CoSi2-on-CoSi2(110) thermal ALD (Co/Si-terminated starting surface, CoH(PF3)4 pulse, then SiH4 pulse, then H2 pulse), doses: 10 Pa for 2 s then 100 Pa for 10 s then 100 Pa for 10 s, with 5 s purges by a mean-field microkinetic model on RPBE//rev-vdW-DF2 (worse than guessing on published processes) (remark: this model missed its lab check; growth from the precursor alone may be false; some by-products' volatility is assumed; no growth of CoSi2; that may be false, as this functional puts deposition too far uphill) => net Co loading per cycle at T = 200 °C 0.00 atoms/nm², net Si loading per cycle at T = 200 °C 0.00 atoms/nm², net Co loading per cycle at T = 300 °C 0.00 atoms/nm², net Si loading per cycle at T = 300 °C 0.00 atoms/nm², net Co loading per cycle at T = 400 °C 0.00 atoms/nm², net Si loading per cycle at T = 400 °C 0.00 atoms/nm²
thermal Co(EtCp)2/NH3 process depositing Co on Co(0001), doses: 10 Pa for 2 s then 100 Pa for 10 s, with 5 s purges by a mean-field microkinetic model on r²SCAN+rVV10//rev-vdW-DF2 (worse than guessing on published processes) (remark: this model missed its lab check; the model has no sink for the precursor's carbon, so any that stays limits growth; saturation is unsure, as dense layers rebuild the surface; self-limited growth, with solid C favoured) => net Co loading per cycle at T = 400 °C 0.68 atoms/nm²